DFT results

Q: What does PBEsol give for MgAgIn [F-43m] (remark: without LO-TO splitting)?
A: The top optical phonon is 198 cm⁻¹.